Simulation summary

DFT (PBEsol) run on SiGe (Pmma), (100) surface, 3.9 Å film, hydrogen-capped finished: excess energy per unit surface area vs. the bulk and free H2 molecules = 0.252 J m-2